Task: estimate the r2SCAN+rVV10 result for the band of the skeletal bend at CH bonded to two C and Ru (mixed with the antisymmetric Ru-C stretch of CH bonded to two C and Ru; the lower in wavenumber of 2 such; one mode per cell) at the reacting site after the step Si-H* + Ru(EtCp)(dmpd) → Si-Ru(EtCp)* + Hdmpd (dmpd = 2,4-dimethylpentadienyl) on H-passivated Si(100)-2×1 surface made up of H–Si–Si–H dimers (1.2 nm² surface cell) (remark: the product may have lower forms).
Answer: harmonic wavenumber 576 cm-1 and harmonic wavenumber with D in place of H 507 cm-1